At the r2SCAN on r2SCAN+rVV10 geometries level, one N2 molecule in Ga2O3 with an amorphous structure (at one cell's bottleneck, in a ring of 6 Ga and 6 O atoms, centred 1.78 Å from the nearest atom of the undisturbed glass, closest contact N to O 2.30 Å) (remark: not checked against measurements; a learned potential made the glass; bonds of the glass change; for the intact gas, which may also react with the glass; one of the path's saddles is unconfirmed, so the barrier may be too low; a lower path may be missing) shows a permeation barrier (highest point on the lowest-barrier path through the glass, relative to the free gas) of 4.45 eV and an energy barrier for diffusion along the easiest path through the glass (highest point minus lowest-energy site) of 3.93 eV.
According to DFT-HSE06, Ru substitution at W paired with a neighbouring H adatom, free-standing 2D 2H-WS2 has a most stable charge state for E_F at midgap of 0.00 e, a most positive stable charge state of 1 e and a smallest stable q (signed) of -1 e.
According to DFT-PBEsol, diffusion of the pair of substitutional Cl and a vacancy on Ru sites along the Σ3 (111)[1-10] symmetric tilt grain boundary in CsCl-type RuAl (remark: not checked against measurements; may depend on the cell's width) has a migration barrier along [1-10] of 2.89 eV, a migration barrier along [11-2] of 2.89 eV, a lowest activation energy for migration along the boundary minus that in the bulk of 0.53 eV and a migration barrier in the easiest direction minus the bulk's, plus the segregation energy of -2.64 eV.
At the r2SCAN+rVV10 level, the reaction WF6 → WF5* + F* (dissociative adsorption) on AlN(10-10) surface without adsorbates (slab model with a 0.93 nm² lateral cell) (remark: this method missed its lab check on barriers; a lower path may exist; other bonds change too) shows a reverse activation energy of 2.81 eV.